DFT results

amorphous InGaZnO4 of low density (4.75 g/cm³), O atom (neighbours Ga at 1.83 Å (which has 4 O), Ga at 1.85 Å (4 O), In at 2.18 Å (5 O), In at 2.40 Å (6 O); 2.96 Å from the defect) at interstitial H (charge -1; as H on metal; nearest metals Ga at 1.6 Å, In at 2.9 Å, Zn at 2.9 Å, In at 3.1 Å and Zn at 3.1 Å) by LAK ΔSCF on r²SCAN geometries (remark: not checked against measurements; a learned potential made the glass; the structure isn't a minimum in HSE06; usually not the lowest form at this charge; includes a lasting rearrangement of the glass; without the cell's charged background, about 0.2 eV higher per unit of positive charge) => ΔE_B(O 1s) with respect to the pristine-film O average 0.00 eV